compound  space group  case  functional  remark  net spin on all the Hf atoms [electrons]  net spin on all the La atoms [electrons]  net spin on all the O atoms [electrons]  net spin on all the Ta atoms [electrons]
polar orthorhombic HfO2  Pca21  La–Ta complex (LaHf–TaHf), charge -3, spin 1/2, about C1 symmetry  PBEsol on HSE06 geometries  the electron may be partly the host's own  0.23  0.00  0.30  0.47